DFT results

We ran r2SCAN+rVV10 on Os₂Tm₅Te₂ (space group Cmce) (remark: 4f levels left out) and found that its calculated band gap is 0.0 eV. We ran r2SCANh on PtLi₂S₃ (space group P-31m) and found that its calculated band gap is 1.7 eV. When Sn₃AuCs₄ (space group I-4) is calculated with hybrid DFT (HSE06), the calculated band gap is 1.5 eV. When Au₂KAs (space group I-42d) is calculated with hybrid DFT (HSE06), the calculated band gap is 0.9 eV. We ran r2SCAN+U on Cr₂FeO₆ (space group P4₂/mnm) and found that its calculated band gap is 0.0 eV. When CsClO4 (space group Pnma) is calculated with hybrid DFT (HSE06), the calculated band gap is 7.7 eV. We ran hybrid DFT (HSE06) on MnCoNi₃MgO₇ (space group C2/m) and found that its calculated band gap is 2.4 eV. We ran hybrid DFT (HSE06) on Zn₇Mn₂Mg₃K₃P₉ (space group Cm) and found that its calculated band gap is 1.5 eV. We ran r2SCAN+rVV10 on HC(NH₂)₂FeS₂ (space group P-1) and found that its calculated band gap is 1.5 eV. When NbNSe (space group Pmmn) is calculated with hybrid DFT (HSE06), the calculated band gap is 0.1 eV. When SnCa₂S₄ (space group I-42d) is calculated with TASK, the calculated band gap is 3.1 eV. Measurements on SnCa2S4 (orthorhombic) find a band gap of 2.32 eV. We ran G0W0 with spin-orbit coupling on Li3Y3SnF16 (space group P-4) and found that its calculated band gap is 10.0 eV.